harmonic transition-state theory on rev-vdW-DF2 run on the reaction Hf(N(CH3)2)3(Cp)* + H* → Hf(N(CH3)2)2(Cp)* + HN(CH3)2* on Hf/N-terminated HfN(100) (remark: this method missed its lab check on barriers; a lower path, on which other bonds change too, may exist; only an estimate, as no saddle converged) finished: common logarithm of the rate constant of the forward reaction in s⁻¹ per site, at 200 °C and unit coverages = -15.6, common logarithm of the rate constant of the forward reaction in s⁻¹ per site, at 300 °C and unit coverages = -10.3, common logarithm of the rate constant of the forward reaction in s⁻¹ per site, at 400 °C and unit coverages = -6.5, log10 of the reverse rate constant in s⁻¹ at 300 °C, per site at unit coverages = -14.6
r²SCAN on HSE06 geometries run on C [Fd-3m], Au on C's site, charge -2, spin 1/2, about Cs symmetry, nucleus: C with 4 C at 1.52 to 1.55 Å, 5.36 Å from the atom with the most spin (remark: in a test radical the isotropic part was over 25% off the all-electron value) finished: isotropic ¹³C hyperfine coupling constant = 21.3 MHz, dipolar part of the ¹³C hyperfine interaction, (A∥ − A_iso)/2 = 1.55 MHz
PBEsol ΔSCF on HSE06 geometries run on amorphous HfO2 on amorphous Al2O3, Hf atom (bonded to 6 O at 1.95 to 2.29 Å; 2.4 Å from the defect's centre; 3.5 Å into the amorphous HfO2 from the interface) at an O vacancy (charge +2; 5.1 Å into the amorphous HfO2 from the interface) in a stack (remark: atoms' shifts narrowly missed their lab check; one small model of the interface; includes a wider rearrangement of the stack; the frozen core made Hf's shifts 21% too large in test molecules) finished: E_B(Hf 4f, with defect) − E_B(Hf 4f, same atom without defect) = 0.46 eV, Hf 4f core-level shift in the initial-state approximation, with respect to the same atom in the absence of the defect = 0.44 eV, Hf 4f ΔBE, final-state part (with defect minus without, same atom) = 0.02 eV
DFT-r2SCAN run on amorphous In-Ga oxide (In:Ga = 1:5), O atom (neighbours Ga at 1.87 Å (which has 5 O), Ga at 1.97 Å (4 O), In at 2.03 Å (6 O); 3.56 Å from the defect) at an O vacancy (charge 0; the missing O was bonded to 4 Ga; nearest metals Ga at 1.9 Å, Ga at 1.9 Å, Ga at 2.4 Å, Ga at 2.8 Å and Ga at 3.1 Å) (remark: such values missed their lab check; a learned potential made the glass; includes a lasting rearrangement of the glass) finished: electric quadrupole coupling constant C_Q of the O-17 nucleus = 4.61 MHz, asymmetry parameter of the nuclear quadrupole interaction = 0.52
r²SCAN on HSE06 geometries run on ferroelectric orthorhombic HfO2, C–Si complex (C_O–Si_Hf), charge -1, spin 1/2, on the O site with 4 Hf at a mean 2.18 Å, about C1 symmetry, nucleus: Si with 3 O at 1.68 to 1.74 Å and 1 C at 1.86 Å, part of the defect, 1.86 Å from the atom with the most spin (remark: this charge is never the stable one; the electron may be partly the host's own) finished: atomic spin population (Voronoi partitioning) = 0.000 electrons
HSE06-D3(BJ)//r²SCAN+rVV10 run on β-Si3N4(0001) with 6.0 NH2 and 6.0 NH per nm², reaction N-Zr(C5H5)(NH2)(NMe2)* + NH3 → N-Zr(C5H5)(NH2)2* + HNMe2 (co-reactant's ligand exchange; following N-H* + ZrCp(NMe2)3 → N-Zr(C5H5)(NMe2)2* + HNMe2 and then N-Zr(C5H5)(NMe2)2* + NH3 → N-Zr(C5H5)(NH2)(NMe2)* + HNMe2; the grafted Zr is bonded to one NH of the surface), 1.50 nm² cell (remark: r2SCAN+rVV10 missed its lab check on barriers) finished: barrier height ΔE‡ referenced to the adsorbed reactant state = 1.03 eV, ΔE_TS (vs. separated reactants) = 0.63 eV, reverse barrier from the adsorbed products = 0.41 eV
DFT-r2SCAN run on fcc Cu Σ5(310)[001] symmetric tilt grain boundary with substitutional Ni, 1 Ni per 0.20 nm² of GB, tension ⊥ GB, 0 K, fixed lateral cell, 40-site bicrystal, min. lateral size 3.6 Å, GB–GB distance 12 Å, ε = 0 at the clean bicrystal's length (remark: the boundary hardly binds this guest, so it's unlikely to reach this coverage; not fully relaxed) finished: radius of the largest empty sphere between nuclei at 18% strain = 2.6 Å, maximum interatomic lateral slip at 18% strain = 1.1 Å
r²SCAN+rVV10 run on a free-standing (001) film of 10 cation layers cut from rutile (P42/mnm) SnO2, with 1 HF taken up on each face per 23 Å² cell (remark: not checked against measurements; sensitive to the arrangement of H) finished: cation interlayer relaxation Δd_7,8 vs. bulk (counted from the higher-E_vac surface) = -2.2 %, cation interlayer relaxation Δd_8,9 vs. bulk (counted from the higher-E_vac surface) = 3.7 %, cation interlayer relaxation Δd_9,10 vs. bulk (counted from the higher-E_vac surface) = -7.0 %
LC-ωPBE-D3(BJ)/SMD//B3LYP-D4 run on cleavage of the Si(OH)F-Si back bond (the Si-Si bond) by water with NH3 as helper on an edge of a ten-atom Si cluster capped with H, representing a Si(100) face, in aqueous solution, associative pathway, 3 additional explicit waters, etchant concentration 1 mol/L (remark: this method missed its lab check; the change with temperature is unreliable) finished: log10 k (Eyring, per bond, k in s⁻¹, 80 °C, 1 M etchant) = 4.2
DFT-HSE06 run on 4H-CSi [P63mc], O–vacancy complex (O_C–V_C), hk configuration on C sites, total magnetic moment 1 μ_B for q = +1 and 0 μ_B for q = 0 (remark: such energies were too low in their lab check) finished: vertical optical emission energy, conduction band to defect, charge +1 before capture = 0.92 eV, vertical optical transition energy for electron ionization at q = 0 = 1.92 eV, vertical emission energy for radiative hole capture at charge state 0 = 1.22 eV, E_abs for hole photoemission to the valence band from q = +1 (vertical) = 2.22 eV
optB88-vdW//rev-vdW-DF2 run on reaction Co(EtCp)2* → Co(EtCp)* + (EtCp)* on Si-terminated CoSi2(111) precovered with 5.4 Cl per nm², simulation cell of 1.49 nm² in the surface plane (remark: the same calculation in rev-vdW-DF2 missed its lab check on clean surfaces' barriers; the saddle has no imaginary mode on a rigid slab; DFT didn't follow the whole path; the saddle is mainly another motion than the bond's breaking; the clean surface's value is doubtful) finished: ΔE_TS relative to the clean surface (gas-phase reference for both) = -0.44 eV
r²SCAN+rVV10 run on hydroxylated wz-ZnO ((10-10)) with surface densities of 3.0 terminal OH, 3.0 bridging OH and 3.0 H2O per nm², reaction O-H* + MgCp2 → O-Mg(C5H5)* + CpH (first ligand exchange), 1.34 nm² slab cell (remark: other bonds change too) finished: TS distance between the H and C atoms that become bonded = 1.43 Å, TS distance between the Mg and O atoms that become bonded = 1.96 Å, TS bond length of the O–H bond that is cleaved = 1.23 Å, TS bond length r(Mg–C), shortest of 5 bonds broken in the reaction = 2.45 Å, TS bond length r(Mg–C), longest of 5 bonds broken in the reaction = 3.51 Å, lower bound on ν‡ (imaginary mode, absolute value) = 1030 cm-1
DFT-r2SCAN run on amorphous In-Ga oxide (In:Ga = 1:2), O atom (bonded to 1 In and 2 Ga at 1.83 to 2.18 Å) (the lower in coupling of 2 such), defect-free, quenched sample 8 (remark: such values missed their lab check; a learned potential made the glass) finished: electric quadrupole coupling constant C_Q of the O-17 nucleus = 4.26 MHz, asymmetry parameter of the nuclear quadrupole interaction = 0.57
r²SCAN+rVV10 run on short-circuited TaN(111)/Pca2_1-Hf0.5Zr0.5O2(001)/TaN(111) heterostructure with each electrode terminated by its Ta plane, monodomain ordered-alloy film 8 cation layers thick, rock-salt TaN strained into registry with it, atomically sharp interfaces, cubic fluorite taken as zero polarization, H added to the top interface at 1/2 per outermost cation, P_up state (toward the top electrode) (remark: not checked against measurements; an electrode reconstructed; an electrode reconstructed in the reference capacitor) finished: top-interface n-type SBH change from its stoichiometric value = -0.90 eV
rev-vdW-DF2 run on (CH3)2NNH2 adsorbed on Ru(0001) precovered with 1.9 (Cp) per nm², 1.59 nm² cell (remark: this method missed its lab check on clean surfaces; the clean surface's cell may differ in width) finished: ΔE_ads relative to the clean surface (positive = weaker adsorption) = 0.53 eV
r²SCAN+rVV10 run on amorphous silicon nitride with excess silicon and 13 at.% incorporated H (SiN:H, simulated as Si52N56H16), reaction Si-H + HBr → Si-Br + H2 of one molecule with one Si-H bond, at one 1.5 Å bond picked for a low transition state and for a low product, with the attacked Si bonded to 1 H, 2 N and 1 Si, and the leaving H to 1 Si (remark: this method missed its lab check on reaction energies; the glass is a bond-switching model) finished: ΔG_rxn (25 °C, gas-phase byproduct, each gas at 1 bar) = -1.34 eV, ΔG_rxn (400 °C, gas-phase byproduct, each gas at 1 bar) = -1.27 eV, ΔG_rxn (900 °C, gas-phase byproduct, each gas at 1 bar) = -1.21 eV
harmonic transition-state theory on r²SCAN+rVV10//rev-vdW-DF2 run on the reaction CH3CH2I* → CH2CH2I* + H* on Mo(110) precovered with 1.8 CH2CHCHCH2 per nm², 1.12 nm² cell (remark: the same calculation in rev-vdW-DF2 missed its lab check on clean surfaces' barriers; the layer has a lower arrangement that the search missed; any barrier to entering the layer is left out; the saddle is mainly another motion than the bond's breaking; further bonds break past the saddle) finished: log₁₀ of the reaction probability per gas-surface collision at 300 °C, without blocking by the layer = 0.0
RPBE on rescaled rev-vdW-DF2 geometries run on Pd(111) slab with a single Rh-for-Pd substitution at 4.5 Å depth (remark: the same calculation in rev-vdW-DF2 missed its lab check on pure metals) finished: ΔE_sub (Rh from Rh(s), Pd to Pd(s)) = 0.28 eV
HSE06 ΔSCF on r²SCAN+rVV10 geometries run on bare (111) surface of cubic bixbyite In2O3, F atom (bonded to 2 In of the surface; F-surface In 2.20 to 2.24 Å; one of 2 alike) of reacted NF3 (split into NO (with O from the slab, on O) and 3 × F (on In)), surface coverage 0.56 nm⁻² (remark: its lab check passed, but had no case like this; other products may be lower) finished: binding energy E_b of the fluorine 1s level with respect to the vacuum level of the surface without adsorbates (calibrated to one measured line) = 688.83 eV
r²SCAN+rVV10 run on hydroxylated α-cristobalite SiO2(101) (single silanols, 4.9 OH/nm²), band of the O-H stretch of weakly hydrogen-bonded OH bonded to Si (the lower in wavenumber of 2 such; one mode per cell) at the reacting site before the step Hf-O-H* + AlMe3 → Hf-O-AlMe2* + CH4 (earlier: HfCl4 binds at O-H and loses Cl as HCl, then H2O replaces the grafted group's Cl with OH, releasing HCl (three times)), lateral cell size 1.6 nm² (remark: such values missed their lab check in r2SCAN+rVV10; rough for a hydrogen-bonded group) finished: anharmonic wavenumber ν̃_anh (Morse approximation) = 3484 cm-1
RPBE run on Co adatom on V(110) (remark: the same calculation in r2SCAN+rVV10 missed its lab check on barriers; functionals disagree on its spin; the slab's magnetism may be an artefact) finished: adatom migration barrier for hopping in the most favorable direction = 0.337 eV
HSE06 on r²SCAN geometries run on non-crystalline In-Zn oxide of metal composition In:Zn = 2:1, O atom (bonded to 4 In at 2.08 to 2.31 Å), defect-free quenched configuration #4 (remark: such values missed their lab check; a learned potential made the glass) finished: electric quadrupole coupling constant C_Q of the O-17 nucleus = -2.70 MHz
HSE06 ΔSCF run on 4H-SiC/SiO2 heterostructure formed on the polar faces (model no. 4), added F atom (bonded to 1 Si at 1.78 Å; 0.6 Å into the amorphous SiO2 from the interface at the Si face (0001) of 4H-SiC) at a regular C-C bond with added 2 F (charge -2; 0.2 Å into the amorphous SiO2 from the interface at the Si face (0001) of 4H-SiC) in a stack (remark: atoms' shifts narrowly missed their lab check; one small model of the interface; the passivant doesn't stay bonded at the defect) finished: F 1s CEBE (zero at E_V of 4H-SiC, scale calibrated to one measured line) = 681.76 eV
rev-vdW-DF2 run on (2×1)-reconstructed Si0.5Ge0.5(100) surface with each dimer atom capped by a single Cl, band of the Si-Cl stretch of Cl bonded to Si (4 modes per cell), lateral cell size 1.2 nm² (remark: one random arrangement of the alloy) finished: harmonic band position averaged over modes with intensities as weights = 544 cm-1